DFT results

Lu₂ZrWRu₄ (R3̄m) by r²SCAN -> modulus of elasticity in shear 85 GPa, Young's modulus of elasticity 221 GPa
Co3Ir2Ga4Al (C2/m) by r²SCAN -> net spin moment 0.00 Bohr magnetons per atom
Ti₂Ru₂PtTe (I4/mmm) by r²SCAN -> net spin moment 0.00 Bohr magnetons per atom
Co₄₇BeSi₂₃B (Pm) by r²SCAN -> bulk modulus B_0 231 GPa
Hf₂BiH (P4/nmm) by r2SCAN+rVV10 -> calculated density 11.88 g/cc, E_hull (compound itself excluded from the hull) 80 meV/atom, cohesive energy of the solid 4.86 eV per atom, D(E_F) 0.36 per eV per atom
Ba5SrMg2Si4O16 (P2/c), (010) surface by r²SCAN -> surface energy σ 0.98 J m⁻²
SbB₄As₃O₁₆ (I4̄) by r2SCAN0 -> enthalpy of formation -1.83 eV per atom
CuZrTiO₅ (P2₁2₁2₁) by r2SCAN+U+rVV10 -> calculated E_g 2.26 eV